DFT results

Compound  Symmetry  Method  Mixing energy relative to AlH<sub>3</sub> and GaH<sub>3</sub> in the Fd-3m structure [meV per atom]
AlGa3H12  R-3m  r²SCAN  9.234